Simulation summary

[r2SCAN+rVV10] orthorhombic LiCeEuSe₃ (#63): formation energy = -2.02 eV atom⁻¹
[r2SCAN meta-GGA] SrPt4Si4 (I422): density of states at the Fermi energy including spin-orbit interaction = 0.14 per eV per atom
[r2SCAN+rVV10] monoclinic SbAsTe₃ (#12): second-order elastic constant C46 = 7.6 GPa
[r2SCAN+rVV10] monoclinic C₇H₆CoN₄ (#15): closest C–H contact distance = 1.08 angstrom, closest C–N contact distance = 1.34 angstrom, closest C–C contact distance = 1.39 angstrom, closest Co–N contact distance = 1.96 angstrom